First-principles data

| formula | symmetry | case | measured | theory | remark | result |
|---|---|---|---|---|---|---|
| NaLi2VS2Se2 | No. 35 | - | - | LDA | doubtful: it includes the strain energy of another functional's geometry | E_form -0.97 eV/atom |
| LaAlTa2O8 | No. 65 | - | - | r²SCAN | - | volume 12.5 Å³/atom |
| Cd2Sn2PAs3 | C2 | - | - | r²SCAN | - | volume 27.6 Å³/atom |
| SrAgSi | P63/mmc | - | - | PET-MAD-S 1.6 (machine-learned potential) | - | softest optical mode frequency at q = 0 (negative if unstable) 72.29 cm-1 |
| Mg2SO | Cmmm | - | - | r²SCAN | - | mean electronic dielectric constant ε_∞ 3.421; polarization-averaged long-wavelength refractive index 1.849 |
| CaMnAs | No. 129 | - | - | r²SCAN+D3(BJ) | - | density of electronic states g(E) within roughly 0.2 eV on either side of the Fermi level 0.318 states/eV per atom; electron spin polarization in an energy window around E_F -91.03 %; maximum site-projected spin moment 4.029 μB |
| Na2ZnSiS2Se2 | No. 42 | +2.4% biaxial strain in the (010) plane, other dimensions held | - | HSE | - | computed E_g^dir 2.487 eV |
| Ga2AsBi | No. 160 | on the lattice of Ga2AsSb | - | revTPSS | - | computed VBM–CBM gap 0.00 eV |
| Y2Pt3CuAl2 | No. 156 | - | - | GGA-PBEsol | - | resistivity ρ at 300 K 21.5 μΩ·cm |
| VSi2 | P6222 | on the lattice of HfSi2 | - | HSE | without LO-TO splitting | highest phonon wavenumber at q = 0 (without LO–TO splitting) 290 cm-1 |
| ideal β-cristobalite GaPO4 | - | - | GaPO4 (trigonal, P3121): formation enthalpy = -1413 kJ/mol | MACE-MPA-0 (machine-learned potential) | - | E_form -2.25 eV/atom |
| Ag2CaSnCl6 | No. 146 | - | - | HSE | - | electron band mass 2.65 m_0 |
| SrAuCuGe2 | No. 119 | +0.75% biaxial strain in the (001) plane | - | GGA-PBEsol | - | unit-cell edge length a 4.372 Å; unit-cell parameter c 10.29 Å; theoretical density 8.329 g/cm³; average nearest-neighbor distance ⟨d_NN⟩ 2.698 Å; shortest bond length from Sr to its first coordination sphere 3.340 Å; longest Sr–X distance (X = first-shell neighbor) 3.376 Å |
| MgZn3Se2Te2 | No. 6 | - | - | PET-OMat-S (machine-learned potential) | - | volume 27.5 Å³/atom |
| Sr4YSc7O16 | No. 6 | at 4 GPa | - | r²SCAN | - | ε_s 17.4 |
| Ge2BiGaTe5 | No. 8 | on the lattice of Ge2BiSbTe5 | - | B1WC | - | computed VBM–CBM gap 0.83 eV |
| GeF4 | I-43m | - | - | DD-RSH-CAM | - | computed VBM–CBM gap 13.95 eV |
| Ag2SnPbBr6 | No. 8 | +1% biaxial strain in the (001) plane | - | r²SCAN+rVV10 | - | volume 35.3 Å³/atom |
| W2Ti2S7Se | P3m1 | - | - | OFR2 | - | density of electronic states g(E) within roughly 0.4 eV on either side of the Fermi level 0.263 states/eV per atom |
| Be2Cd2Se3Te | Pm | - | - | GGA-PBEsol | - | B_0 54 GPa |
| Al2GaAs3 | No. 146 | - | - | GGA-PBEsol | without LO-TO splitting | highest phonon wavenumber at q = 0 (without LO–TO splitting) 354 cm-1 |
| Zr6AlGa2N3 | C2/m | - | - | TM | - | E_form -1.19 eV/atom |
| SrLi2SiSSe3 | No. 8 | - | - | GGA-PBEsol | - | softest optical mode frequency at q = 0 (negative if unstable) 77.10 cm-1 |
| AsGaO2S | No. 99 | - | - | vdW-DF2 | - | electron band mass 0.23 m_0 |